Task: estimate the r2SCAN+rVV10 shifted to the HSE06 gap result for orthorhombic Rb2Zn3Se4 in Ibam.
Answer: direct absorption edge (α = 1 μm⁻¹) 3.24 eV, calculated absorption onset energy minus bandgap 0.04 eV, direct absorption edge (α = 10 μm⁻¹) 4.12 eV, α_direct at λ = 589 nm 0.00 per μm and photovoltaic efficiency limit of a 0.5 μm film from direct optical transitions 2.6 %

Q: What does r2SCAN+U shifted to the HSE06 gap give for monoclinic K3Ra2UO6 in C2/m?
A: The direct absorption edge (α = 1 μm⁻¹) is 4.79 eV, the calculated absorption onset energy minus bandgap is 1.72 eV, the direct absorption edge (α = 10 μm⁻¹) is 5.36 eV, the α_direct at λ = 589 nm is 0.00 per μm and the photovoltaic efficiency limit of a 0.5 μm film from direct optical transitions is 0.3 %.

Q: What does r2SCAN+U shifted to the HSE06 gap give for rhombohedral Rb3Cr(OH)6 in R-3c?
A: The direct absorption edge (α = 1 μm⁻¹) is 5.36 eV, the calculated absorption onset energy minus bandgap is 0.95 eV, the direct absorption edge (α = 10 μm⁻¹) is 6.04 eV, the α_direct at λ = 589 nm is 0.00 per μm and the photovoltaic efficiency limit of a 0.5 μm film from direct optical transitions is 0.0 %.

Q: What does r2SCAN shifted to the HSE06 gap give for tetragonal La2ZnTi2O8 in P-4m2?
A: The direct absorption edge (α = 1 μm⁻¹) is 4.19 eV, the calculated absorption onset energy minus bandgap is 0.24 eV, the direct absorption edge (α = 10 μm⁻¹) is 5.02 eV, the α_direct at λ = 589 nm is 0.00 per μm and the photovoltaic efficiency limit of a 0.5 μm film from direct optical transitions is 0.0 %.

Task: estimate the r2SCAN shifted to the HSE06 gap result for monoclinic Li2Mg3PuO6 in C2/m.
Answer: direct absorption edge (α = 1 μm⁻¹) 3.69 eV, calculated absorption onset energy minus bandgap 0.14 eV, direct absorption edge (α = 10 μm⁻¹) 6.42 eV, α_direct at λ = 589 nm 0.00 per μm and photovoltaic efficiency limit of a 0.5 μm film from direct optical transitions 0.6 %

Task: estimate the r2SCAN+rVV10 shifted to the HSE06 gap result for rhombohedral Cs2LiInBr6 in R-3m.
Answer: direct absorption edge (α = 1 μm⁻¹) 3.74 eV, calculated absorption onset energy minus bandgap 0.32 eV, direct absorption edge (α = 10 μm⁻¹) 4.23 eV, α_direct at λ = 589 nm 0.00 per μm and photovoltaic efficiency limit of a 0.5 μm film from direct optical transitions 0.5 %

Q: What does r2SCAN shifted to the HSE06 gap give for LaEu3V4O16 in C222?
A: The direct absorption edge (α = 1 μm⁻¹) is 3.35 eV, the calculated absorption onset energy minus bandgap is 0.01 eV, the direct absorption edge (α = 10 μm⁻¹) is 3.38 eV, the α_direct at λ = 589 nm is 0.00 per μm and the photovoltaic efficiency limit of a 0.5 μm film from direct optical transitions is 2.0 %.

Q: What does r2SCAN+U shifted to the HSE06 gap give for rhombohedral YBiCr2O6 in R3?
A: The direct absorption edge (α = 1 μm⁻¹) is 3.78 eV, the calculated absorption onset energy minus bandgap is 0.30 eV, the direct absorption edge (α = 10 μm⁻¹) is 4.16 eV, the α_direct at λ = 589 nm is 0.00 per μm and the photovoltaic efficiency limit of a 0.5 μm film from direct optical transitions is 0.4 %.